Calculated properties

When rhombohedral Ba₃Bi₄O₉ (R32, #155) is calculated with DFT (r2SCAN), the electron band mass is 1.84 m_0. When tetragonal Li₂GeI₄ (I4/mmm, #139) is calculated with rev-vdW-DF2, the electron band mass is 0.15 m_0. We ran DFT (r2SCAN) on rhombohedral AcCuF₆ (R3̄m, #166) (remark: not the ground state; doubtful) and found that its electron band mass is 1.39 m_0. When monoclinic indium digermanate (C2/m, #12) (at a pressure of 9 GPa) is calculated with DFT (r2SCAN), the electron band mass is 0.28 m_0. When wurtzite zinc monoselenide is calculated with MGGAC, the electron band mass is 0.17 m_0. Experimentally, ZnSe (zincblende) has an electron mass of 0.17 m_e (density-of-states). When orthorhombic Hf₃Pt₂NiSi₃ (Imm2, #44) is calculated with DFT (r2SCAN), the electron band mass is 0.92 m_0. When orthorhombic SnGeO₃ (Cmcm, #63) is calculated with optB88-vdW (remark: doubtful: it relaxed to a cell whose proportions differ from the given one's by over 8%), the electron band mass is 0.63 m_0. We ran optB88-vdW on monoclinic C₅H₄Br₂OS₂ (C2/c, #15) (at a pressure of 4 GPa) and found that its electron band mass is 0.89 m_0. When V2Se3SH2 (R3m) is calculated with rev-vdW-DF2, the electron band mass is 0.87 m_0. We ran DFT (r2SCAN) on tetragonal RbKTiCl₆ (I4̄, #82) (remark: doubtful) and found that its electron band mass is 2.58 m_0. We ran TASK on tetragonal BeCu₂GeTe₄ (I4̄, #82) and found that its electron band mass is 0.22 m_0. We ran rev-vdW-DF2 on triclinic C₅H₁₃N₃O₃ (P1̄, #2) (under biaxial strain of +2% in the (001) plane) (remark: doubtful) and found that its electron band mass is 6.45 m_0. When tetragonal Ca₃Sc₂O₆ (I4/mmm, #139) is calculated with DFT (r2SCAN), the electron band mass is 1.50 m_0. We ran r2SCAN+D4 on monoclinic C₉H₃Cl₂NO₂S (C2/c, #15) and found that its electron band mass is 7.58 m_0. We ran r2SCAN+D4 on monoclinic Cu₂InAlO₄ (P2/m, #10) and found that its electron band mass is 0.57 m_0. We ran DFT (PBEsol) on monoclinic LuBi₃Mo₄N₁₂ (C2, #5) and found that its electron band mass is 1.36 m_0. We ran DFT-LDA on triclinic C₇H₁₀Se₅ (P1, #1) (remark: doubtful) and found that its electron band mass is 3.60 m_0. We ran r2SCAN+rVV10 on triclinic C₁₀H₁₄O₄Ni (P1̄, #2) (remark: doubtful) and found that its electron band mass is 7.21 m_0. When trigonal MgCdBe₂Te₄ (P3m1, #156) is calculated with TASK (remark: doubtful), the electron band mass is 0.27 m_0. When tetragonal silver indium disulfide is calculated with DFT (PBEsol) (remark: doubtful: the gap is so narrow that the bands may be inverted), the electron band mass is 0.06 m_0. When monoclinic Li₂MnSnS₄ (Pc, #7) is calculated with PBEsol+U, the electron band mass is 0.83 m_0. When monoclinic CCl₃F₃Pb (C2/m, #12) is calculated with rVV10, the electron band mass is 1.51 m_0. We ran optB88-vdW on tetragonal CsK₃S₂ (P4̄m2, #115) (at the lattice parameters of CsRb₃S₂) and found that its electron band mass is 0.35 m_0. When trirutile-type magnesium ditantalate (under biaxial strain of -3% in the (001) plane) is calculated with DFT (r2SCAN), the electron band mass is 1.38 m_0.